First-principles data

Calculations on the (010) facet of orthorhombic Pd$_3$Ge in #62 (t$_{film}$ = 11.6 Å) with HISS (remark: doubtful: it includes the strain energy of another functional's geometry) yield a specific surface energy of 1.52 J m-2.